Computed values

1. Sn2CdIBr5 (Cm, #8): rVV10 electron band mass 0.46 m₀
2. BaLi4As2 (R-3m, #166): PBEsol (remark: without LO-TO splitting) top zone-centre optical mode 408 cm-1
3. Ga4P3As (P3m1), -1% biaxial strain in the (11-20) plane: r²SCAN+D4 (remark: doubtful) orientationally averaged electronic relative permittivity ε_r,∞ 9.510, orientationally averaged refractive index in the long-wavelength limit 3.084
4. TeO3 (R-3c), +1.6% uniaxial strain along [0001]: r2SCAN mean lateral strain ε_lat -0.705 %